Calculated properties

## HgZnS₂ in Cm, no. 8
HSE06 + spin-orbit coupling results
undoped Seebeck coefficient (best conducting, 900 K): -415 μV/K
undoped Seebeck coefficient (second, 900 K): -642 μV/K
undoped Seebeck coefficient (third, 900 K): -680 μV/K

## BaTiIrO₆ in P312, no. 149, for T = 300 K
r²SCAN results
frequency below which heat is carried (50%): 47 cm-1
frequency below which heat is carried (90%): 134 cm-1

## Ca₃AlP₃ in Cmce, no. 64, for T = 600 K
r²SCAN results
lattice thermal conductivity within one 100 nm grain (a): 1.3 W/(m K)
lattice thermal conductivity within one 100 nm grain (b): 1.3 W/(m K)
lattice thermal conductivity within one 100 nm grain (c): 1.4 W/(m K)

## BaSiO3 in C2/c
r²SCAN results
mean on site force constant (Ba): 105 N/m
mean on site force constant (Si): 737 N/m
mean on site force constant (O): 291 N/m

## KAgO in I4/mmm, no. 139, for T = 300 K
r²SCAN results
median free path (heat carriers): 25 nm
median speed (heat carriers): 1.5 km/s
median lifetime (heat carriers): 14 ps

## CuSnSbSe₃ in P2₁/m, no. 11, holes
r2SCAN + spin-orbit coupling results
remark: The undoped crystal's own electrons and holes change the coefficient by 10 μV/K or more up to 10¹⁹ per cm³ at 600 K and up to 10²⁰ at 900 K, and the second set's often at heavier doping and lower temperature too. Those values, of which some even have their sign reversed, hang on the gap, and on giving electrons and holes the same relaxation time. r2SCAN usually makes a gap too narrow. HSE06 gives these bands a gap of 0.66 eV
Seebeck coefficient at 600 K (doping 1e+18 per cm³): 122 μV/K
Seebeck coefficient at 600 K (doping 1e+19 per cm³): 361 μV/K
Seebeck coefficient at 600 K (doping 1e+20 per cm³): 204 μV/K
Seebeck coefficient at 600 K (doping 1e+21 per cm³): 63 μV/K

## IrSi3P2 in P1
r²SCAN results
electron Frohlich coupling: 0.123
electron polaron binding: 4.5 meV
electron polaron mass: 0.31 m_e
hole Frohlich coupling: 0.148
hole polaron binding: 5.4 meV
hole polaron mass: 0.57 m_e

## N₂O₃ in P2₁2₁2₁, no. 19
r2SCAN and r2SCAN+rVV10 results
highest polar longitudinal frequency: 1979 cm-1

## LiAuF₄ in C2/c, no. 15
r²SCAN results
mean on site force constant (Li): 50 N/m
mean on site force constant (Au): 574 N/m
mean on site force constant (F): 152 N/m

## BZT (Ba₃ZnTa₂O₉), for T = 300 K
r²SCAN results
lattice thermal conductivity: 4.7 W/(m K)
isotopically pure lattice thermal conductivity: 4.8 W/(m K)
lattice thermal conductivity in 100 nm grains: 3.8 W/(m K)
lattice thermal diffusivity: 1.9 mm²/s
isochoric heat capacity: 2.47 MJ/(m³ K)
heat capacity weighted anharmonic linewidth percent of frequency: 1.9
measured: thermal conductivity 3.9 W/(m K) (complex perovskite, ceramic)

## Ba₂Sr(AsO₄)₂ in R3̄m, no. 166, electrons
HSE06 + spin-orbit coupling results
highest power factor over relaxation time (300 K): 2.6 ×10¹⁰ W/(m K² s)
highest power factor over relaxation time (600 K): 7.3 ×10¹⁰ W/(m K² s)
highest power factor over relaxation time (900 K): 13 ×10¹⁰ W/(m K² s)

## TaO2 in I41/a
HSE06 + spin-orbit coupling results
undoped Seebeck coefficient (a, 900 K): -608 μV/K
undoped Seebeck coefficient (c, 900 K): -320 μV/K

## RuTa₂O₇F in Cmmm, no. 65, for T = 600 K
r²SCAN results
lattice thermal conductivity (a): 5.7 W/(m K)
lattice thermal conductivity (b): 6.2 W/(m K)
lattice thermal conductivity (c): 9.1 W/(m K)

## CsCeS2 in R-3m
r2SCAN+rVV10 results
energy of formation: -2.13 eV per atom

## BaYAgS₃ in Cmcm, no. 63, electrons
HSE06 + spin-orbit coupling results
Seebeck coefficient at 300 K (doping 1e+18 per cm³): -451 μV/K
Seebeck coefficient at 300 K (doping 1e+19 per cm³): -257 μV/K
Seebeck coefficient at 300 K (doping 1e+20 per cm³): -96 μV/K
Seebeck coefficient at 300 K (doping 1e+21 per cm³): -25 μV/K

## shandite Co₃InSnS₂
r²SCAN results
vibrational free energy (50 K): 40 meV/atom
vibrational free energy (100 K): 37 meV/atom
vibrational free energy (200 K): 22 meV/atom
vibrational free energy (298 K): -4 meV/atom
vibrational free energy (600 K): -122 meV/atom
vibrational free energy (1000 K): -339 meV/atom